Computed values

LAK ΔSCF on r2SCAN geometries predicts that the nearest metal to an H on metal at an O vacancy holding one H (charge -1; with two electrons trapped on metals) in amorphous InGaZnO₄ (remark: not checked against measurements; a learned potential made the glass; without the cell's charged background, about 0.2 eV higher per unit of positive charge; most sites may ionize in a larger cell; some sites include a lasting rearrangement of the glass; most sites are probably less stable than at charge +1) has a core-level In 3d binding-energy shift (relative to its element's mean in the defect-free film, lowest of 13 sites where that is In) of -0.46 eV, a core-level In 3d binding-energy shift (relative to its element's mean in the defect-free film, highest of 13 sites where that is In) of 0.34 eV, a core-level In 3d binding-energy shift (relative to its element's mean in the defect-free film, mean over the 5 sites where it's bonded to 4 O and 1 H) of -0.11 eV and a core-level In 3d binding-energy shift (relative to its element's mean in the defect-free film, mean over the 6 sites where it's bonded to 5 O and 1 H) of -0.28 eV.
r2SCAN ΔSCF gives an In atom (neighbours O at 2.05, 2.09, 2.10 and 2.16 Å; nearest metal Ga at 3.17 Å; 2.1 Å from the defect) at an O vacancy (charge +2; the missing O was bonded to 2 In, 1 Ga and 1 Zn; nearest metals In at 2.1 Å, Ga at 2.2 Å, Zn at 2.5 Å, Zn at 3.6 Å and In at 3.6 Å) in amorphous In-Ga-Zn oxide (In:Ga:Zn = 1:3:2) (remark: not checked against measurements; a learned potential made the glass; without the cell's charged background, about 0.2 eV higher per unit of positive charge) a core-level In 3d binding-energy shift (relative to its element's mean in the defect-free film) of 0.31 eV.
PBEsol ΔSCF on r2SCAN geometries gives interstitial P in zinc-blende InP [F-43m] (charge -1, atom: In with 4 P at 2.46 to 2.59 Å, 2.5 Å from the defect) (remark: such values missed their lab check, which had only other elements; one k-point can split like atoms by about 0.3 eV) a core-level In 3d binding-energy shift (relative to the perfect crystal) of -0.56 eV.
LAK ΔSCF on r2SCAN geometries gives the metal atom (of those within 4 Å) whose 1s level changes most at interstitial H (charge +1) in amorphous In-Ga-Zn oxide (In:Ga:Zn = 2:1:2) (remark: not checked against measurements; a learned potential made the glass; without the cell's charged background, about 0.2 eV higher per unit of positive charge; some sites include a lasting rearrangement of the glass) a core-level In 3d binding-energy shift (relative to its element's mean in the defect-free film, mean over 6 sites where that is In) of 0.25 eV, a core-level In 3d binding-energy shift (relative to its element's mean in the defect-free film, lowest of 6 sites where that is In) of -0.10 eV, a core-level In 3d binding-energy shift (relative to its element's mean in the defect-free film, highest of 6 sites where that is In) of 0.45 eV, a core-level In 3d binding-energy shift (relative to its element's mean in the defect-free film, mean over the 3 sites where it's bonded to 5 O) of 0.37 eV and a core-level In 3d binding-energy shift (relative to its element's mean in the defect-free film, mean over the 3 sites where it's bonded to 6 O) of 0.13 eV.
LAK ΔSCF on r2SCAN geometries predicts that an In atom (neighbours O at 2.07, 2.08, 2.11, 2.20, 2.27 and 2.35 Å; nearest metal In at 3.03 Å; 3.05 Å from the defect) at interstitial H (charge +1; as a hydroxyl; nearest metals In at 2.7 Å, In at 2.8 Å, In at 2.9 Å, In at 2.9 Å and In at 3.0 Å) in amorphous In-Ga-Zn-O (In:Ga:Zn = 2:3:1) (remark: not checked against measurements; a learned potential made the glass; without the cell's charged background, about 0.2 eV higher per unit of positive charge) has a core-level In 3d binding-energy shift (relative to its element's mean in the defect-free film) of 0.09 eV.
LAK ΔSCF on r2SCAN geometries predicts that an In atom (neighbours O at 2.06, 2.07, 2.13, 2.16 and 2.26 Å; nearest metal Ga at 2.92 Å; 2.65 Å from the defect) at interstitial H (charge +1; as a hydroxyl; nearest metals In at 2.5 Å, In at 2.7 Å, Ga at 2.7 Å, In at 2.8 Å and In at 2.9 Å) in amorphous In-Ga-Zn-O (In:Ga:Zn = 10:1:1) (remark: not checked against measurements; a learned potential made the glass; includes a lasting rearrangement of the glass; without the cell's charged background, about 0.2 eV higher per unit of positive charge) has a core-level In 3d binding-energy shift (relative to its element's mean in the defect-free film) of 0.27 eV.
LAK ΔSCF on r2SCAN geometries gives an In atom (neighbours O at 2.02, 2.11, 2.16, 2.20 and 2.47 Å; nearest metal In at 3.12 Å; 2.2 Å from the defect) at an O vacancy (charge +2; the missing O was bonded to 4 In; nearest metals In at 2.2 Å, In at 2.5 Å, In at 2.9 Å, In at 3.0 Å and In at 3.6 Å) in amorphous In₂O₃ (remark: not checked against measurements; a learned potential made the glass; without the cell's charged background, about 0.2 eV higher per unit of positive charge) a core-level In 3d binding-energy shift (relative to its element's mean in the defect-free film) of 0.85 eV.
LAK ΔSCF on r2SCAN geometries gives an In atom (neighbours O at 2.11, 2.15, 2.17, 2.23 and 2.25 Å; H at 1.93 Å; nearest metal In at 3.09 Å; 1.93 Å from the defect) at an O vacancy holding one H (charge +1; as H on metal; the missing O was bonded to 2 In and 2 Ga; nearest metals Ga at 2.1 Å, In at 2.2 Å, In at 2.2 Å, Ga at 2.4 Å and In at 3.5 Å) in amorphous In-Ga-Zn-O (In:Ga:Zn = 3:2:1) (remark: not checked against measurements; a learned potential made the glass; without the cell's charged background, about 0.2 eV higher per unit of positive charge) a core-level In 3d binding-energy shift (relative to its element's mean in the defect-free film) of 0.02 eV.
HSE06 ΔSCF gives an In atom (bonded to 3 O at 2.11 to 2.31 Å and 1 Al at 2.87 Å; 2.0 Å from the defect's centre; 0.9 Å into the amorphous InGaZnO4 from the interface) at an O vacancy (charge 0; 0.4 Å into the amorphous Al2O3 from the interface) in a stack of amorphous Al₂O₃ film on amorphous InGaZnO₄ (remark: atoms' shifts narrowly missed their lab check; one small model of the interface; includes a wider rearrangement of the stack) a core-level In 3d binding-energy shift (relative to the mean line inside the amorphous InGaZnO4 without the defect) of -0.23 eV.
HSE06 ΔSCF on r2SCAN geometries predicts that an In atom (neighbours O at 2.09, 2.16, 2.17, 2.24 and 2.33 Å; H at 1.88 Å; nearest metal Ga at 3.07 Å; 1.88 Å from the defect) at interstitial H (charge -1; as H on metal; nearest metals In at 1.9 Å, In at 1.9 Å, In at 2.9 Å, Zn at 3.3 Å and Ga at 3.4 Å) in amorphous In-Ga-Zn-O (In:Ga:Zn = 2:1:1) (remark: not checked against measurements; a learned potential made the glass; usually not the lowest form at this charge; without the cell's charged background, about 0.2 eV higher per unit of positive charge) has a core-level In 3d binding-energy shift (relative to its element's mean in the defect-free film) of -0.29 eV.
HSE06 ΔSCF on r2SCAN geometries predicts that an In atom (neighbours O at 2.08, 2.16, 2.22, 2.24 and 2.31 Å; H at 1.96 Å; nearest metal In at 3.04 Å; 1.96 Å from the defect) at an O vacancy holding one H (charge +1; as H on metal; the missing O was bonded to 3 In and 1 Ga; nearest metals In at 2.0 Å, In at 2.2 Å, In at 2.3 Å, Ga at 2.9 Å and In at 3.7 Å) in amorphous In-Ga oxide (In:Ga = 3:1) (remark: not checked against measurements; a learned potential made the glass; without the cell's charged background, about 0.2 eV higher per unit of positive charge) has a core-level In 3d binding-energy shift (relative to its element's mean in the defect-free film) of 0.13 eV.
LAK ΔSCF on r2SCAN geometries gives an In atom (with a share of the trapped electrons; neighbours O at 2.10, 2.12, 2.32 and 2.40 Å; nearest metal In at 2.77 Å; 2.47 Å from the defect) at interstitial H (charge -1; as a hydroxyl; nearest metals In at 2.5 Å, In at 2.7 Å, Ga at 2.8 Å, In at 2.8 Å and In at 2.9 Å) in amorphous In-Ga-Zn oxide (In:Ga:Zn = 2:2:1) (remark: not checked against measurements; a learned potential made the glass; metals trap two of the electrons, and in HSE06 such forms are almost never as stable as charge +1; without the cell's charged background, about 0.2 eV higher per unit of positive charge) a core-level In 3d binding-energy shift (relative to its element's mean in the defect-free film) of -0.35 eV.
HSE06 ΔSCF on r2SCAN geometries predicts that an In atom (with a share of the trapped electrons; neighbours O at 2.18, 2.18, 2.25, 2.38 and 2.52 Å; nearest metal Zn at 3.23 Å; 5.09 Å from the defect) at interstitial H (charge -1; as a hydroxyl; nearest metals Ga at 2.5 Å, In at 2.8 Å, Zn at 2.8 Å, Zn at 3.2 Å and Ga at 3.3 Å) in amorphous In-Ga-Zn-O (In:Ga:Zn = 3:1:2) (remark: not checked against measurements; a learned potential made the glass; it may ionize in a larger cell; metals trap two of the electrons, and in HSE06 such forms are almost never as stable as charge +1; without the cell's charged background, about 0.2 eV higher per unit of positive charge) has a core-level In 3d binding-energy shift (relative to its element's mean in the defect-free film) of -0.75 eV.
HSE06 ΔSCF on r2SCAN geometries gives an In atom (neighbours O at 2.09, 2.14, 2.23, 2.28 and 2.29 Å; H at 2.02 Å; nearest metal Zn at 3.14 Å; 2.02 Å from the defect) at an O vacancy holding one H (charge +1; as H on metal; the missing O was bonded to 3 In and 1 Ga; nearest metals In at 2.2 Å, In at 2.2 Å, In at 2.3 Å, Ga at 2.4 Å and In at 3.1 Å) in amorphous In-Ga-Zn-O (In:Ga:Zn = 4:1:1) (remark: not checked against measurements; a learned potential made the glass; without the cell's charged background, about 0.2 eV higher per unit of positive charge) a core-level In 3d binding-energy shift (relative to its element's mean in the defect-free film) of 0.13 eV.
r2SCAN ΔSCF gives an In atom (with a share of the trapped electrons; neighbours O at 2.06, 2.23, 2.24 and 2.26 Å; nearest metal Zn at 2.73 Å; 4.39 Å from the defect) at interstitial H (charge -1; as a hydroxyl; nearest metals Zn at 2.4 Å, Zn at 2.5 Å, In at 2.5 Å, In at 2.6 Å and In at 2.7 Å) in non-crystalline In-Zn oxide of metal composition In:Zn = 1:1 (remark: not checked against measurements; a learned potential made the glass; it may ionize in a larger cell; metals trap two of the electrons, and in HSE06 such forms are almost never as stable as charge +1; includes a lasting rearrangement of the glass; without the cell's charged background, about 0.2 eV higher per unit of positive charge) a core-level In 3d binding-energy shift (relative to its element's mean in the defect-free film) of -0.49 eV.
r2SCAN ΔSCF gives an In atom (with a share of the trapped electrons; neighbours O at 2.12, 2.20, 2.21, 2.23 and 2.29 Å; nearest metal In at 2.81 Å; 2.09 Å from the defect) at an O vacancy (charge 0; the missing O was bonded to 3 In; nearest metals In at 1.5 Å, In at 2.1 Å, In at 2.5 Å, Zn at 2.8 Å and Zn at 3.3 Å) in amorphous In-Ga-Zn-O (In:Ga:Zn = 4:2:3) (remark: not checked against measurements; a learned potential made the glass) a core-level In 3d binding-energy shift (relative to its element's mean in the defect-free film) of -0.46 eV.
LAK ΔSCF on r2SCAN geometries gives an In atom (with a share of the trapped electrons; neighbours O at 2.12, 2.12, 2.17 and 2.31 Å; nearest metal Ga at 2.56 Å; 1.72 Å from the defect) at an O vacancy (charge 0; the missing O was bonded to 1 In, 2 Ga and 1 Zn; nearest metals Ga at 1.6 Å, In at 1.7 Å, Ga at 2.1 Å, Zn at 2.5 Å and Zn at 3.6 Å) in amorphous In-Ga-Zn-O (In:Ga:Zn = 1:2:1) (remark: not checked against measurements; a learned potential made the glass) a core-level In 3d binding-energy shift (relative to its element's mean in the defect-free film) of -0.77 eV.
HSE06 ΔSCF on r2SCAN geometries gives an In atom (with a share of the trapped electrons; neighbours O at 2.09, 2.12 and 2.15 Å; nearest metal Zn at 2.65 Å; 2.56 Å from the defect) at interstitial H (charge -1; as a hydroxyl; nearest metals In at 2.5 Å, In at 2.6 Å, Zn at 2.6 Å, Zn at 2.8 Å and In at 2.9 Å) in amorphous In-Ga-Zn-O (In:Ga:Zn = 1:1:2) (remark: not checked against measurements; a learned potential made the glass; metals trap two of the electrons, and in HSE06 such forms are almost never as stable as charge +1; without the cell's charged background, about 0.2 eV higher per unit of positive charge) a core-level In 3d binding-energy shift (relative to its element's mean in the defect-free film) of -0.50 eV.
LAK ΔSCF on r2SCAN geometries predicts that an In atom (neighbours O at 2.08, 2.11, 2.21, 2.22 and 2.32 Å; nearest metal Zn at 3.19 Å; 2.2 Å from the defect) at an O vacancy (charge +2; the missing O was bonded to 3 In; nearest metals In at 2.2 Å, In at 2.2 Å, In at 2.7 Å, In at 3.4 Å and In at 3.6 Å) in amorphous In-Ga-Zn oxide (In:Ga:Zn = 3:1:1) (remark: not checked against measurements; a learned potential made the glass; includes a lasting rearrangement of the glass; without the cell's charged background, about 0.2 eV higher per unit of positive charge) has a core-level In 3d binding-energy shift (relative to its element's mean in the defect-free film) of 0.33 eV.
HSE06 ΔSCF on r2SCAN geometries predicts that an In atom (neighbours O at 2.07, 2.08, 2.13, 2.15 and 2.15 Å; nearest metal Ga at 2.93 Å; 3.0 Å from the defect) at an O vacancy (charge +2; the missing O was bonded to 2 In and 2 Ga; nearest metals Ga at 2.0 Å, In at 2.4 Å, In at 3.0 Å, Ga at 3.1 Å and In at 3.3 Å) in non-crystalline In-Ga oxide of metal composition In:Ga = 1:5 (remark: not checked against measurements; a learned potential made the glass; includes a lasting rearrangement of the glass; without the cell's charged background, about 0.2 eV higher per unit of positive charge) has a core-level In 3d binding-energy shift (relative to its element's mean in the defect-free film) of 0.39 eV.
HSE06 ΔSCF on r2SCAN geometries predicts that a metal with a share of the trapped electrons at an O vacancy holding one H (charge -1; with two electrons trapped on metals) in amorphous In-Ga-Zn oxide (In:Ga:Zn = 2:1:3) (remark: not checked against measurements; a learned potential made the glass; without the cell's charged background, about 0.2 eV higher per unit of positive charge; some sites may ionize in a larger cell; some sites include a lasting rearrangement of the glass; most sites are probably less stable than at charge +1) has a core-level In 3d binding-energy shift (relative to its element's mean in the defect-free film, mean over 8 sites where that is In) of -0.23 eV, a core-level In 3d binding-energy shift (relative to its element's mean in the defect-free film, lowest of 8 sites where that is In) of -0.52 eV and a core-level In 3d binding-energy shift (relative to its element's mean in the defect-free film, highest of 8 sites where that is In) of 0.09 eV.
LAK ΔSCF on r2SCAN geometries gives an In atom (with a share of the trapped electrons; neighbours O at 2.08, 2.24 and 2.26 Å; nearest metal In at 2.93 Å; 1.35 Å from the defect) at an O vacancy (charge 0; the missing O was bonded to 3 In; nearest metals In at 1.3 Å, In at 2.2 Å, In at 3.0 Å, Zn at 3.3 Å and In at 3.3 Å) in amorphous In-Ga-Zn-O (In:Ga:Zn = 5:1:6) (remark: not checked against measurements; a learned potential made the glass; includes a lasting rearrangement of the glass) a core-level In 3d binding-energy shift (relative to its element's mean in the defect-free film) of -0.35 eV.
LAK ΔSCF on r2SCAN geometries gives an In atom (neighbours O at 2.06, 2.08, 2.15, 2.20, 2.25 and 2.57 Å; nearest metal In at 3.13 Å) in non-crystalline In-Ga oxide of metal composition In:Ga = 2:1 (sample 1, generated by quenching, no defect introduced) (remark: not checked against measurements; a learned potential made the glass) a core-level In 3d binding-energy shift (relative to its element's mean in the defect-free film) of -0.07 eV.